hexagonal Ag₅Se (space group P6̄2m) was studied in AM05, where its density of electronic states g(E) within roughly 0.2 eV on either side of the Fermi level equals 0.154 states/eV per atom. Within HISS, monoclinic Ac₂Cu₂O₅ (space group C2/m) is found to have a density of electronic states g(E) within roughly 0.2 eV on either side of the Fermi level of 0.141 states/eV per atom. Within B1WC, monoclinic AlAs₂Cd₂GaS₂ (space group Pm) (remark: doubtful: it includes the strain energy of another functional's geometry) is found to have an alloy formation enthalpy from the R3m parent compounds CdGaAsS and CdAlAsS of 0.875 meV/atom. The (001) surface of monoclinic AlGa₂InSe₆ (space group C2/c) (6.5 Å film) was studied in LDA, where its electron affinity (EA) equals 4.6 eV. Within PBEsol, a neutral native La interstitial in tetragonal La₃Mg₄ (space group I4/mmm) (35-atom cell) is found to have a density of electronic states g(E) within roughly 0.4 eV on either side of the Fermi level of 0.901 states/eV per atom. wolframite-type MgMoO4 (space group P2/c) was studied in r2SCAN, where its lattice constant a equals 4.690 Å, its unit-cell edge length b equals 5.700 Å and its unit cell dimension c equals 4.885 Å. tetragonal GePdPt₂SiTi (space group P4mm) was studied in PBEsol, where its density of electronic states g(E) within roughly 0.4 eV on either side of the Fermi level equals 0.671 states/eV per atom and its alloy formation enthalpy from the P4mm parent compounds Pt₂Pd₂SiGe and Pt₂Ti₂SiGe equals 118.3 meV/atom. Within r2SCAN+D3(BJ), ZnPI (space group P21/m) is found to have a reflectance (589 nm) of 20.11 %, a n at 589 nm of 2.621, an imaginary part of the refractive index at 589 nm of 0.109, a n at 193 nm of 1.788 and an imaginary part of the refractive index at 193 nm of 1.807. Li incorporated on the Ag sublattice (next to 11 Ag and 1 As) in tetragonal Ag₈As (space group I4/mmm) (1 in 24) was studied in PBEsol, where its density of electronic states g(E) within roughly 0.4 eV on either side of the Fermi level equals 0.298 states/eV per atom. rhombohedral Ba₄BrCd₄Cl₃P₄ (space group R3m) was studied in rev-vdW-DF2 (remark: doubtful), where its hole conductivity effective mass (directional harmonic mean) equals 0.347 m0. Within LDA, the (101̄0) surface of rhombohedral Ca₃N₂ (space group R3̄c) (3.5 Å film) is found to have a calculated lowest direct bandgap of 0.835 eV. Experimentally, bulk Ca3N2 (α, anti-bixbyite, Ia-3) has a band gap of 1.55 eV. A (010) slab of Hf₂SiZn (about 9 Å thick (on the ordered crystal's own axes), with Hg for the outermost Zn) was studied in HSE06, where its WF equals 4.3 eV. The (100) surface of MgNiSi (space group P4/nmm) (3.8 Å film) was studied in r2SCAN+rVV10, where its surface energy σ equals 1.5 J/m2. Within PBEsol, monoclinic Ni₃PdSc₃Ti (space group C2/c) is found to have a cell volume per atom of 15 Å^3/atom. Within HSE06, Cl incorporated on the O sublattice in orthorhombic Hf₂O (space group Pnnm) (1 in 8) is found to have a substitutional energy of 4.9 eV. Within HSE06, Y incorporated on the In sublattice in rock salt InP (1 in 16) is found to have a density of electronic states g(E) within roughly 0.4 eV on either side of the Fermi level of 0.393 states/eV per atom. Within mBEEF, W incorporated on the Sc sublattice in cubic Fe₄ScV (space group F4̄3m) (1 in 4) (remark: doubtful: it includes the strain energy of another functional's geometry) is found to have a substitutional energy of 1.8 eV. Within EAM (force field), the (112̄0) surface of rhombohedral CoFe₂Ni (space group R3m) (3.7 Å film) is found to have a surface energy σ of 1.9 J/m2. Within r2SCAN, the (100) surface of tetragonal Au₄BaLa (space group I4̄m2) (4.2 Å film) is found to have a density of electronic states g(E) within roughly 0.2 eV on either side of the Fermi level of 0.594 states/eV per atom. Within r2SCAN, a neutral Pt vacancy defect in tetragonal Pt₂RuSc₃ (space group P4/mmm) (24-atom cell, from the pure elements) (remark: doubtful) is found to have a formation enthalpy of 2.8 eV. The (101) surface of tetragonal Al₃Ni₂Pd (space group P4/mmm) (11.1 Å film) was studied in PBEsol, where its surface energy σ equals 2.2 J/m2. Within HSE06, the (001) surface of orthorhombic Ge₆TaTi₂ (space group C222) (20.2 Å film) is found to have a density of electronic states g(E) within roughly 0.2 eV on either side of the Fermi level of 0.390 states/eV per atom. Within rev-vdW-DF2, the (11-20) surface of Ca2Au2PSb (space group P3m1) (8.9 Å film) is found to have a calculated band gap E_g of 0.6 eV. A neutral Sb vacancy defect (site 1 of 3) in monoclinic Al₂In₂PSb₃ (space group Pm) (32-atom cell) was studied in MS1, where its calculated occupied-unoccupied gap equals 0.000 eV.